First-principles data

DFT-PBEsol predicts that CrW$_3$Sb$_8$ (space group P422) (remark: not the ground state) has an excess enthalpy over a mechanical mixture of I4/mcm CrSb$_2$ and I4/mcm WSb$_2$ of -5.382 meV/atom, a ν (Hill average) of 0.305, a v$_L$ (polycrystal) of 4.216 km s⁻¹, a polycrystalline shear wave velocity of 2.234 km s⁻¹ and a θ$_D$ from the mean sound velocity of 272.4 K.